Relaxed structures from a DFT study of Mg on Al's site at the perfect basal screw dislocation in AlN (P63mc)

They can include metastable forms and reference structures, such as a clean host or a free molecule. Learned potentials proposed many of the starting structures, and made any amorphous part.

The defect in the dipole's cell (Al287MgN288, charge +1, net moment 2 μB), relaxed in r2SCAN:
576
Lattice="16.2484 -14.9327 1.5532 16.1962 14.9327 -1.5536 0 0 12.4276" pbc="T T T"
N 22.73 7.169 -0.645
Al 10.13 7.763 -0.606
Al 20.935 7.768 -0.475
N 20.94 9.665 -0.453
Al 11.941 10.221 -0.453
N 20.933 4.698 -0.374
Al 11.944 5.285 -0.389
N 11.928 7.185 -0.441
N 17.332 7.178 -0.366
Al 15.537 7.764 -0.361
N 15.537 9.661 -0.36
Al 17.333 10.251 -0.354
N 15.543 4.689 -0.282
Al 17.334 5.283 -0.294
N 17.326 12.148 -0.282
Al 15.536 12.733 -0.257
N 11.928 2.195 -0.166
Al 20.902 2.803 -0.239
N 17.322 2.197 -0.126
Al 15.531 2.791 -0.136
N 15.555 -0.295 0.112
N 20.915 -0.315 0.135
Al 17.338 0.299 0.079
Al 11.958 0.293 0.157
Al 22.67 0.302 0.171
N 3.774 2.2 0.186
Al 29.061 2.791 0.2
Al 15.553 -2.193 0.26
Al 20.936 -2.214 0.349
N 11.961 -2.797 0.359
N 10.2 -0.304 0.353
N 25.403 2.144 0.385
N 22.723 -2.807 0.537
Al 10.176 -2.189 0.507
Al 7.443 2.792 0.516
N 10.161 -5.272 0.635
Al 22.743 -4.698 0.592
N 7.44 4.689 0.577
Al 25.44 5.269 0.63
N 26.38 -5.26 0.921
Al 6.537 -4.67 0.938
Al 9.225 5.276 0.948
N 9.213 7.18 0.932
Al 23.643 7.766 0.884
N 6.524 -2.772 0.966
Al 26.387 -2.288 0.993
N 26.469 -0.406 1.009
Al 23.652 2.774 1.03
N 23.66 4.669 0.98
N 20.029 7.18 1.096
Al 12.841 7.762 1.122
N 12.843 9.658 1.112
Al 20.031 10.252 1.118
N 28.187 -2.816 1.2
Al 4.734 -2.198 1.177
N 9.178 2.192 1.233
N 12.849 4.693 1.191
Al 20.029 5.288 1.181
N 14.635 7.177 1.193
Al 18.234 7.768 1.179
N 18.235 9.663 1.19
Al 14.639 10.245 1.195
Al 6.482 0.327 1.307
N 18.239 4.692 1.267
Al 14.642 5.28 1.255
N 14.633 12.143 1.28
Al 18.231 12.737 1.279
N 4.721 -0.301 1.378
N 31.778 -0.3 1.448
Al 28.199 0.295 1.428
N 14.628 2.198 1.434
N 20.012 2.194 1.363
Al 12.84 2.796 1.373
Al 18.223 2.794 1.404
Al 1.123 0.298 1.468
Al 14.65 0.297 1.649
N 14.646 -12.744 1.686
Al 18.243 -12.137 1.705
N 12.872 -0.299 1.726
N 18.244 -0.297 1.658
Al 20.021 0.301 1.651
N 18.254 -10.239 1.846
N 14.656 -2.788 1.831
Al 18.245 -2.197 1.82
N 23.622 -0.339 1.789
N 28.148 2.176 1.751
Al 4.683 2.807 1.78
N 12.866 -10.254 1.94
Al 14.662 -9.652 1.866
Al 20.046 -9.643 1.928
N 14.652 -7.759 1.922
Al 18.249 -7.165 1.929
N 18.251 -5.269 1.914
Al 14.655 -4.682 1.917
N 20.038 -2.789 1.911
Al 12.864 -2.195 1.883
Al 9.222 0.278 1.898
N 6.437 2.18 1.937
Al 26.39 2.783 1.924
N 20.044 -7.75 2.011
Al 12.859 -7.167 1.998
N 12.862 -5.277 2.006
Al 20.045 -4.687 1.978
N 9.237 -2.776 2.106
Al 23.64 -2.217 2.09
N 26.367 4.665 2.145
Al 6.504 5.273 2.119
N 9.241 -7.769 2.19
Al 23.666 -7.169 2.223
N 23.674 -5.258 2.182
Al 9.247 -4.674 2.202
N 7.455 -5.267 2.467
Al 25.463 -4.678 2.461
N 25.449 -2.742 2.544
Al 7.455 -2.185 2.507
N 10.156 4.689 2.548
Al 22.736 5.266 2.547
N 22.734 7.164 2.463
Al 10.132 7.767 2.5
Al 20.938 7.766 2.632
N 3.824 -2.785 2.731
N 7.502 -0.29 2.715
N 22.702 2.171 2.734
N 20.943 4.694 2.735
Al 11.943 5.285 2.718
N 11.927 7.184 2.665
N 17.333 7.178 2.74
Al 15.538 7.765 2.746
N 15.539 9.661 2.747
N 20.942 9.663 2.653
Al 11.935 10.242 2.655
Al 29.095 -2.204 2.783
Mg 25.367 0.221 2.795
Al 10.152 2.801 2.774
N 15.543 4.69 2.824
Al 17.335 5.283 2.812
Al 17.334 10.251 2.753
N 17.328 12.148 2.824
N 11.928 2.195 2.94
Al 20.919 2.799 2.875
Al 15.539 12.736 2.851
N 2.027 -0.297 2.995
N 29.094 -0.303 2.956
Al 3.81 0.31 2.979
Al 30.885 0.294 3.022
N 17.323 2.197 2.979
Al 15.532 2.792 2.97
N 17.341 -12.737 3.235
N 15.557 -0.295 3.219
Al 17.34 0.3 3.188
Al 15.557 -12.141 3.255
N 20.94 -0.305 3.253
Al 11.957 0.293 3.264
Al 22.695 0.313 3.282
N 3.774 2.201 3.291
Al 29.072 2.807 3.319
N 15.561 -10.246 3.402
Al 17.354 -9.648 3.406
N 17.348 -2.783 3.384
Al 15.554 -2.193 3.367
N 20.956 -10.227 3.48
Al 11.967 -9.649 3.519
N 17.349 -7.754 3.475
Al 15.556 -7.164 3.474
N 15.556 -5.271 3.471
Al 17.349 -4.68 3.458
N 11.961 -2.796 3.466
Al 20.943 -2.207 3.462
N 10.199 -0.305 3.459
N 11.948 -7.759 3.562
Al 20.955 -7.168 3.579
N 20.96 -5.267 3.55
Al 11.957 -4.686 3.566
Al 10.176 -2.189 3.613
N 25.453 2.268 3.565
Al 7.442 2.791 3.622
Al 10.155 -7.165 3.725
N 10.161 -5.271 3.741
Al 22.75 -4.675 3.711
N 22.741 -2.769 3.663
N 7.439 4.689 3.682
N 22.751 -7.757 3.752
Al 25.451 5.272 3.751
N 26.384 -5.258 4.025
Al 6.537 -4.67 4.044
N 9.213 7.179 4.037
Al 23.646 7.767 3.99
N 6.524 -2.772 4.072
N 23.669 4.673 4.098
Al 9.224 5.276 4.053
Al 26.403 -2.188 4.15
Al 23.642 2.778 4.21
N 20.029 7.18 4.201
Al 12.84 7.766 4.226
N 12.842 9.663 4.212
Al 20.031 10.252 4.224
N 28.181 -2.784 4.308
Al 4.734 -2.198 4.284
N 9.178 2.191 4.339
N 12.849 4.691 4.297
Al 20.029 5.288 4.287
N 14.634 7.178 4.299
Al 18.233 7.768 4.285
N 18.236 9.663 4.297
Al 14.639 10.247 4.301
Al 6.482 0.327 4.414
N 18.238 4.693 4.373
Al 14.642 5.281 4.361
N 14.637 12.143 4.386
Al 18.231 12.737 4.386
N 4.721 -0.301 4.485
N 26.498 -0.272 4.453
N 14.628 2.197 4.54
N 20.01 2.196 4.468
Al 12.84 2.795 4.479
Al 18.221 2.795 4.508
N 31.784 -0.297 4.555
Al 1.127 0.3 4.575
Al 28.243 0.326 4.557
N 14.652 -12.739 4.793
Al 18.244 -12.135 4.811
N 12.873 -0.3 4.833
N 18.251 -0.296 4.765
Al 14.65 0.297 4.755
Al 20.03 0.306 4.768
N 14.657 -2.787 4.937
Al 18.248 -2.196 4.927
N 28.177 2.215 4.871
Al 4.683 2.807 4.886
N 12.872 -10.239 5.043
N 18.255 -10.237 4.951
Al 14.668 -9.647 4.971
Al 20.047 -9.641 5.033
N 14.655 -7.754 5.028
Al 18.25 -7.163 5.035
N 18.253 -5.268 5.02
Al 14.656 -4.681 5.023
N 20.041 -2.785 5.019
Al 12.864 -2.195 4.99
N 23.747 -0.275 4.987
Al 9.222 0.277 5.005
N 6.437 2.18 5.043
N 20.046 -7.747 5.116
Al 12.862 -7.163 5.105
N 12.863 -5.274 5.111
Al 20.047 -4.684 5.086
Al 26.415 2.843 5.103
N 9.237 -2.776 5.213
Al 23.673 -2.183 5.226
Al 6.504 5.271 5.224
N 9.243 -7.765 5.296
Al 23.667 -7.168 5.33
N 23.677 -5.258 5.288
Al 9.248 -4.674 5.31
N 26.389 4.713 5.269
N 7.455 -5.266 5.573
Al 25.468 -4.676 5.564
Al 7.455 -2.185 5.614
N 22.732 7.171 5.568
Al 10.132 7.764 5.605
N 25.458 -2.758 5.651
N 10.157 4.688 5.653
Al 22.73 5.276 5.662
Al 20.935 7.768 5.738
N 3.825 -2.785 5.837
N 7.502 -0.29 5.822
N 22.666 2.179 5.843
N 20.936 4.7 5.843
Al 11.944 5.284 5.823
N 11.929 7.183 5.77
N 17.332 7.179 5.846
N 20.941 9.665 5.76
Al 11.937 10.24 5.76
Al 29.1 -2.195 5.897
Al 25.449 0.301 5.941
Al 10.153 2.8 5.88
N 15.542 4.69 5.93
Al 17.333 5.283 5.918
Al 15.537 7.765 5.852
N 15.539 9.661 5.853
Al 17.334 10.251 5.859
N 17.329 12.147 5.931
N 11.928 2.194 6.046
Al 20.902 2.806 5.987
Al 15.539 12.734 5.958
N 2.029 -0.297 6.103
N 29.127 -0.299 6.079
Al 3.811 0.31 6.087
Al 30.901 0.298 6.138
N 17.321 2.197 6.084
Al 15.53 2.792 6.076
N 17.345 -12.735 6.341
N 15.557 -0.295 6.325
Al 17.341 0.3 6.294
Al 15.562 -12.138 6.363
N 20.947 -0.304 6.363
Al 11.957 0.292 6.37
Al 22.704 0.319 6.412
N 3.776 2.2 6.399
Al 29.087 2.805 6.436
N 15.563 -10.243 6.509
Al 17.356 -9.647 6.513
N 17.348 -2.784 6.489
Al 15.555 -2.193 6.473
N 20.955 -10.227 6.586
Al 11.982 -9.635 6.633
N 17.351 -7.753 6.581
Al 15.557 -7.162 6.581
N 15.557 -5.269 6.577
Al 17.35 -4.68 6.565
N 11.961 -2.796 6.572
Al 20.949 -2.204 6.571
N 10.199 -0.305 6.566
N 25.406 2.192 6.6
N 11.958 -7.747 6.669
Al 20.956 -7.168 6.685
N 20.961 -5.267 6.656
Al 11.959 -4.687 6.673
Al 10.176 -2.19 6.72
Al 7.442 2.79 6.728
Al 10.159 -7.165 6.833
N 10.162 -5.27 6.848
Al 22.752 -4.675 6.815
N 22.744 -2.77 6.768
N 7.439 4.687 6.788
N 22.751 -7.76 6.856
Al 25.447 5.288 6.859
N 26.385 -5.265 7.129
N 9.213 7.174 7.142
Al 23.643 7.772 7.099
Al 6.537 -4.669 7.151
N 6.524 -2.771 7.179
N 23.663 4.686 7.203
Al 9.224 5.272 7.16
Al 26.407 -2.194 7.262
Al 23.657 2.793 7.276
N 20.027 7.184 7.308
Al 12.841 7.762 7.331
N 12.843 9.656 7.319
Al 20.03 10.253 7.331
N 28.187 -2.798 7.413
Al 4.734 -2.198 7.391
N 26.439 -0.312 7.449
N 9.178 2.191 7.446
N 12.849 4.69 7.403
Al 20.023 5.292 7.395
N 14.635 7.177 7.406
Al 18.231 7.769 7.392
N 18.234 9.664 7.404
Al 14.638 10.244 7.407
Al 6.482 0.326 7.522
N 18.234 4.694 7.479
Al 14.641 5.28 7.468
N 14.635 12.141 7.493
Al 18.23 12.736 7.494
N 4.72 -0.301 7.593
Al 28.195 0.292 7.639
N 14.628 2.197 7.646
N 19.998 2.197 7.574
Al 12.839 2.794 7.585
Al 18.214 2.796 7.616
N 31.791 -0.3 7.67
Al 1.13 0.299 7.686
N 14.668 -12.736 7.905
Al 18.245 -12.135 7.919
N 12.872 -0.3 7.939
N 18.247 -0.297 7.871
Al 14.649 0.296 7.861
Al 20.026 0.305 7.872
N 14.656 -2.787 8.044
Al 18.247 -2.196 8.033
N 28.152 2.193 7.963
Al 4.683 2.806 7.994
N 18.255 -10.237 8.059
Al 14.672 -9.646 8.082
Al 20.047 -9.643 8.139
N 14.658 -7.754 8.136
Al 18.251 -7.164 8.142
N 18.252 -5.269 8.127
Al 14.656 -4.681 8.131
N 20.04 -2.788 8.122
Al 12.864 -2.195 8.097
N 23.729 -0.292 8.106
Al 9.222 0.277 8.112
N 12.881 -10.238 8.158
N 20.046 -7.749 8.221
Al 12.865 -7.162 8.216
N 12.864 -5.273 8.221
Al 20.046 -4.685 8.192
N 6.438 2.18 8.151
Al 26.378 2.802 8.16
N 9.237 -2.776 8.32
Al 23.672 -2.197 8.336
Al 6.503 5.267 8.331
N 9.24 -7.753 8.406
Al 23.665 -7.174 8.434
N 23.673 -5.269 8.392
Al 9.248 -4.674 8.416
N 26.377 4.684 8.362
N 7.454 -5.262 8.681
Al 25.465 -4.688 8.666
Al 7.456 -2.185 8.721
N 22.729 7.174 8.676
Al 10.133 7.755 8.71
N 25.452 -2.786 8.753
N 10.156 4.688 8.761
Al 22.726 5.278 8.763
Al 20.934 7.77 8.846
N 3.824 -2.784 8.944
N 7.502 -0.29 8.929
N 22.659 2.176 8.929
N 20.932 4.702 8.948
Al 11.944 5.281 8.93
N 11.93 7.178 8.877
N 20.94 9.666 8.868
Al 11.935 10.23 8.864
Al 29.095 -2.205 8.999
Al 25.436 0.265 8.978
Al 10.152 2.8 8.987
N 15.541 4.689 9.037
Al 17.332 5.284 9.026
N 17.331 7.179 8.954
Al 15.537 7.764 8.959
N 15.538 9.66 8.96
Al 17.332 10.251 8.966
N 17.326 12.148 9.039
Al 20.9 2.806 9.087
Al 15.535 12.732 9.063
N 2.028 -0.298 9.214
N 29.104 -0.308 9.171
Al 3.81 0.309 9.196
Al 30.881 0.294 9.236
N 11.928 2.195 9.154
N 17.317 2.197 9.192
Al 15.528 2.792 9.183
N 15.554 -0.295 9.432
Al 17.336 0.299 9.398
N 17.349 -12.736 9.451
Al 15.566 -12.139 9.474
N 20.937 -0.307 9.468
Al 11.957 0.292 9.477
Al 22.694 0.319 9.514
N 3.776 2.2 9.508
Al 29.065 2.792 9.529
N 15.566 -10.244 9.62
Al 17.357 -9.648 9.622
N 17.346 -2.785 9.594
Al 15.553 -2.193 9.58
N 20.954 -10.229 9.693
Al 11.97 -9.646 9.736
N 17.351 -7.754 9.689
Al 15.557 -7.164 9.69
N 15.556 -5.271 9.685
Al 17.349 -4.681 9.672
N 11.961 -2.795 9.68
Al 20.943 -2.207 9.675
N 10.199 -0.305 9.673
N 25.394 2.172 9.694
N 11.953 -7.754 9.776
Al 20.954 -7.173 9.791
N 20.956 -5.274 9.762
Al 11.959 -4.686 9.781
Al 10.176 -2.19 9.827
Al 7.442 2.791 9.837
Al 10.158 -7.162 9.942
Al 22.747 -4.686 9.917
N 22.734 -2.784 9.871
N 7.439 4.689 9.897
N 22.749 -7.766 9.962
N 10.162 -5.268 9.956
Al 25.444 5.275 9.955
N 26.386 -5.279 10.233
Al 23.643 7.769 10.205
Al 6.536 -4.669 10.259
N 6.524 -2.771 10.287
Al 26.395 -2.219 10.348
N 23.659 4.682 10.303
Al 9.225 5.273 10.269
N 9.214 7.176 10.252
Al 23.649 2.789 10.356
N 20.027 7.183 10.416
Al 12.841 7.758 10.438
N 12.842 9.653 10.426
Al 20.029 10.253 10.439
N 28.181 -2.808 10.519
Al 4.734 -2.198 10.498
N 26.424 -0.332 10.498
N 12.849 4.691 10.513
Al 20.023 5.291 10.501
N 14.636 7.176 10.514
Al 18.231 7.769 10.5
N 18.234 9.664 10.511
Al 14.638 10.242 10.514
Al 6.482 0.326 10.629
N 9.178 2.192 10.554
N 18.234 4.694 10.587
Al 14.642 5.279 10.576
N 14.632 12.141 10.6
Al 18.23 12.737 10.6
N 4.721 -0.301 10.7
Al 28.173 0.281 10.726
N 19.996 2.196 10.679
Al 12.839 2.795 10.694
Al 18.214 2.796 10.722
N 31.775 -0.301 10.775
Al 1.122 0.298 10.792
N 14.628 2.198 10.755
N 14.654 -12.74 11.007
Al 18.245 -12.137 11.028
N 12.872 -0.299 11.047
N 18.238 -0.299 10.975
Al 14.649 0.297 10.969
Al 20.014 0.304 10.971
Al 18.243 -2.198 11.139
N 28.143 2.179 11.067
Al 4.683 2.806 11.102
N 18.254 -10.239 11.168
Al 14.665 -9.652 11.188
Al 20.046 -9.644 11.248
N 14.655 -7.758 11.243
Al 18.249 -7.166 11.25
N 18.249 -5.272 11.234
Al 14.655 -4.682 11.238
N 14.656 -2.788 11.151
N 20.033 -2.794 11.226
Al 12.864 -2.195 11.204
N 23.709 -0.307 11.194
Al 9.223 0.277 11.219
N 12.872 -10.249 11.263
N 20.044 -7.752 11.329
Al 12.861 -7.166 11.321
N 12.863 -5.276 11.328
Al 20.043 -4.69 11.297
N 6.438 2.18 11.259
Al 26.371 2.791 11.251
N 9.237 -2.775 11.427
Al 23.659 -2.214 11.432
Al 6.504 5.27 11.441
N 9.24 -7.762 11.511
Al 23.663 -7.183 11.539
N 23.667 -5.283 11.495
Al 9.248 -4.674 11.524
N 26.371 4.671 11.465
N 7.454 -5.264 11.788
Al 25.456 -4.709 11.763
N 25.437 -2.812 11.841
Al 7.456 -2.185 11.828
N 10.157 4.689 11.87
Al 22.727 5.272 11.866
N 7.502 -0.29 12.036
Al 25.399 0.26 12.007
N 22.661 2.167 12.029
N 3.823 -2.784 12.052
Al 29.088 -2.22 12.1
Al 10.153 2.801 12.095
N 2.026 -0.297 12.318
N 29.079 -0.318 12.275
Al 3.809 0.309 12.301
Al 30.878 0.293 12.345
N 17.341 -12.737 12.557
Al 15.556 -12.142 12.576
N 15.56 -10.248 12.726
Al 17.354 -9.649 12.728
N 17.346 -2.785 12.703
N 20.955 -10.228 12.802
Al 11.964 -9.652 12.84
N 17.349 -7.755 12.797
Al 15.555 -7.166 12.796
N 15.556 -5.272 12.792
Al 17.349 -4.681 12.779
N 11.95 -7.76 12.883
Al 20.951 -7.174 12.899
N 20.951 -5.278 12.87
Al 11.958 -4.687 12.888
Al 10.156 -7.167 13.046
N 22.75 -7.761 13.074
